Simulation summary

PET-MAD-S 1.6 (machine-learned potential) predicts that Al3As2Sb (space group #156) has an elastic modulus C44 of 29.19 GPa, a VRH Poisson's ratio of 0.265, a Vickers hardness (empirical model) of 5.256 GPa, a polycrystalline longitudinal sound velocity of 5.283 km/s, an isotropic aggregate VS of 2.989 km/s and a Debye temperature (elastic) of 338.3 K.